Within GGA-PBEsol, a Ga dopant on a Zn site (Ga_{Zn}) (11-fold site) in Ir2AuZn4 (Cmmm, no. 65) (1 in 16) is found to have a DOS near EF (about ±0.4 eV) of 0.283 states/eV per atom.
the HfZr2Cu (110) surface (P4/mmm, no. 123) (6.7 Å film) was studied in r²SCAN, where its E_surf equals 1.79 J/m2.
the CsKNaP (10-10) surface (P-3m1, no. 164) (9.0 Å film) was studied in r2SCAN+D3(BJ), where its electron affinity (EA) equals 1.46 eV.
Within GGA-PBEsol, the Ba4CaAg (110) surface (P4/mmm, no. 123) (5.8 Å film) is found to have a work function Φ of 2.34 eV.
SrPdAs (Cmcm, no. 63) was studied in r²SCAN (remark: doubtful), where its DOS near EF (about ±0.4 eV) equals 0.559 states/eV per atom.
Within r2SCAN+D3(BJ)-ATM, the (110) surface of Zr4TiZn5 (P4/mmm) (4.6 Å film) is found to have an E_surf of 2.07 J/m2.
the U2SbN2 (100) surface (I4/mmm, no. 139) (3.8 Å film) was studied in PBEsol+D3(BJ)-ATM, where its work function Φ equals 4.15 eV.
Within HSE06+D3(BJ), AgC4N3 (silver tricyanomethanide) (Cm, no. 8) is found to have a calculated largest energy gap near the Fermi level of 4.709 eV and a calculated energy separation between the highest filled and lowest empty states of 4.709 eV.
Within rVV10, Si substituting for Ge in K2Cu2GeS4 (P2/c) (1 in 4) is found to have a calculated largest energy gap near the Fermi level of 1.339 eV and a calculated energy separation between the highest filled and lowest empty states of 1.339 eV. Experiment gives undoped K2Cu2GeS4 (monoclinic) a band gap of 2.3 eV (single crystal).
Within GGA-PBEsol, Au3Cu3Ga (P63/m, no. 176) is found to have a DOS near EF (about ±0.4 eV) of 0.290 states/eV per atom.
Neutral H at an interstitial site (H_{i}) in wurtzstannite Cu2MnGeS4 (32-atom cell, from the pure elements) was studied in vdW-DF (remark: doubtful: it includes the strain energy of another functional's geometry), where its E_form equals 0.82 eV.
Within r2SCAN+D3(BJ)-ATM, a Sb dopant on a Bi site (Sb_{Bi}) in Cu3BiS4 (Pmn21, no. 31) (1 in 4) is found to have a DOS near EF (about ±0.4 eV) of 0.564 states/eV per atom.